Calculated properties

| Formula | Case | Functional | Remark | Result |
|---|---|---|---|---|
| pseudomorphic Ge on Si(001) | interstitial H (charge -1; 1.9 Å into the Si from the interface; nearest its centre are H at 0.0 Å, Si at 1.7 Å and Si at 2.4 Å) in a stack | PBEsol on HSE06 geometries | atoms' shifts narrowly missed their lab check; one small model of the interface | initial-state Si 2p binding-energy shift caused by the defect (one atom 1.7 Å from the defect's centre) -0.41 eV; initial-state Si 2p binding-energy shift caused by the defect (one atom 2.4 Å from the defect's centre) -0.28 eV; initial-state Si 2p binding-energy shift caused by the defect (mean over 2 atoms 2.5 Å from the defect's centre) -0.27 eV; initial-state Si 2p binding-energy shift caused by the defect (mean over 2 atoms 2.7 Å from the defect's centre) -0.37 eV; initial-state Ge 2p binding-energy shift caused by the defect (one atom 2.7 Å from the defect's centre) -0.35 eV; initial-state Si 2p binding-energy shift caused by the defect (mean over 3 atoms 2.9 Å from the defect's centre) -0.21 eV |
| amorphous HfO$_{2}$ film on amorphous SiO$_{2}$ | interstitial H (charge -1; 0.4 Å into the amorphous SiO2 from the interface; nearest its centre are H at 0.0 Å, Si at 1.4 Å and O at 2.4 Å) in a stack | PBEsol on HSE06 geometries | atoms' shifts narrowly missed their lab check; one small model of the interface; includes a wider rearrangement of the stack | initial-state Si 2p binding-energy shift caused by the defect (one atom 1.4 Å from the defect's centre) -0.88 eV; initial-state O 1s binding-energy shift caused by the defect (one atom 2.4 Å from the defect's centre) -0.90 eV; initial-state O 1s binding-energy shift caused by the defect (one atom 2.5 Å from the defect's centre, the lower in value of 2 sorts there) -0.56 eV; initial-state O 1s binding-energy shift caused by the defect (one atom 2.5 Å from the defect's centre, the higher in value of 2 sorts there) -0.13 eV; initial-state O 1s binding-energy shift caused by the defect (one atom 2.6 Å from the defect's centre) -0.27 eV; initial-state O 1s binding-energy shift caused by the defect (one atom 2.7 Å from the defect's centre, the lower in value of 2 sorts there) -0.29 eV |
| structural model 2 of SiO$_{2}$ on (001)-oriented Si | regular Si-Si bond with added Cl (charge 0; spin moment 1 μB; 1.0 Å into the Si from the interface; nearest its centre are Si at 0.9 Å, Cl at 1.7 Å and Si at 1.9 Å) in a stack | PBEsol on HSE06 geometries | atoms' shifts narrowly missed their lab check; one small model of the interface; the named bond stays whole, and another breaks | initial-state Si 2p binding-energy shift caused by the defect (one atom 0.9 Å from the defect's centre) 0.29 eV; initial-state Si 2p binding-energy shift caused by the defect (one atom 1.9 Å from the defect's centre) -0.04 eV; initial-state O 1s binding-energy shift caused by the defect (one atom 2.3 Å from the defect's centre, the lower in value of 2 sorts there) 0.10 eV; initial-state O 1s binding-energy shift caused by the defect (one atom 2.3 Å from the defect's centre, the higher in value of 2 sorts there) 0.23 eV; initial-state O 1s binding-energy shift caused by the defect (one atom 2.5 Å from the defect's centre) -0.03 eV; initial-state O 1s binding-energy shift caused by the defect (one atom 3.1 Å from the defect's centre) 0.01 eV |
| Si3N4 on Si(111) | N vacancy (charge -1; 2.2 Å into the amorphous Si3N4 from the interface; nearest its centre are Si at 1.1 Å, Si at 1.6 Å and Si at 2.1 Å) in a stack | PBEsol on HSE06 geometries | atoms' shifts narrowly missed their lab check; one small model of the interface | initial-state Si 2p binding-energy shift caused by the defect (one atom 1.1 Å from the defect's centre) -0.58 eV; initial-state Si 2p binding-energy shift caused by the defect (one atom 1.6 Å from the defect's centre) -0.37 eV; initial-state Si 2p binding-energy shift caused by the defect (one atom 2.1 Å from the defect's centre) -0.55 eV; initial-state N 1s binding-energy shift caused by the defect (one atom 2.4 Å from the defect's centre) -0.11 eV; initial-state N 1s binding-energy shift caused by the defect (one atom 2.6 Å from the defect's centre) -0.26 eV; initial-state N 1s binding-energy shift caused by the defect (one atom 2.7 Å from the defect's centre, the 3rd highest in value of 3 sorts there) -0.30 eV |
| SiO2 on Si0.75Ge0.25(110) strained to Si | Si dangling bond (backed by three O) with added OH (charge 0; 4.5 Å into the amorphous SiO2 from the interface; nearest its centre are O at 0.5 Å, H at 1.0 Å and Si at 1.3 Å) in a stack | PBEsol on HSE06 geometries | atoms' shifts narrowly missed their lab check; one small model of the interface | initial-state Si 2p binding-energy shift caused by the defect (one atom 3.4 Å from the defect's centre, the lower in value of 2 sorts there) -0.11 eV; initial-state Si 2p binding-energy shift caused by the defect (one atom 3.4 Å from the defect's centre, the higher in value of 2 sorts there) -0.01 eV; initial-state O 1s binding-energy shift caused by the defect (one atom 3.4 Å from the defect's centre) 0.10 eV; initial-state O 1s binding-energy shift caused by the defect (one atom 3.5 Å from the defect's centre) 0.03 eV; initial-state O 1s binding-energy shift caused by the defect (one atom 3.6 Å from the defect's centre) -0.09 eV; initial-state Si 2p binding-energy shift caused by the defect (one atom 3.7 Å from the defect's centre) 0.17 eV |
| Si$_{0.75}$Ge$_{0.25}$(001) channel strained to Si with HfO$_{2}$/SiO$_{2}$ as gate dielectric | Si vacancy (charge -1; spin moment 1 μB; 7.3 Å into the Si0.75Ge0.25 from the Si0.75Ge0.25/SiO2 interface at the channel's upper face; nearest its centre are Ge at 2.0 Å, Ge at 2.0 Å and Si at 2.0 Å) in a stack | PBEsol on HSE06 geometries | atoms' shifts narrowly missed their lab check; one small model of the interface; the alloy is an ordered stand-in | initial-state Si 2p binding-energy shift caused by the defect (one atom 4.4 Å from the defect's centre) -0.20 eV |